DFT-r2SCAN predicts that Sn₃ZnSr₂ (Cm) has a formation energy from the elements of -0.56 eV per atom.